1. CeOsGeH2 (Cmcm): r²SCAN volume 13 Å³ per atom
2. SrIrGe<sub>2</sub>Si (I4mm): r²SCAN bulk modulus 98 GPa
3. tetragonal CeGePd2Si (I4mm, tetragonal): r²SCAN states at the Fermi level 0.60 per eV per atom
4. Cu4Mg2V6O21 (P1): r²SCAN magnetic moment 0.1 μB per atom
5. La<sub>6</sub>AuIn<sub>5</sub> (Immm): r²SCAN magnetisation 0.038 T, spin polarisation at Fermi level 2 %
6. CaFe<sub>2</sub>In<sub>3</sub> (Cmcm): r²SCAN largest spin moment within a sphere 2.81 μB, best other order less best altermagnet -294 meV per magnetic atom
7. Y<sub>3</sub>RhPt<sub>2</sub>ZnIn<sub>2</sub> (Amm2): r²SCAN width of hyperbolic range 0.00 eV, mean interband ε2 from 800 to 2500 nm 36
8. Sc<sub>3</sub>Rh<sub>5</sub>Si<sub>2</sub> (P4/mbm): r²SCAN mean Bader charge (Sc) 1.64 e, mean Bader charge (Rh) -1.27 e, mean Bader charge (Si) 0.72 e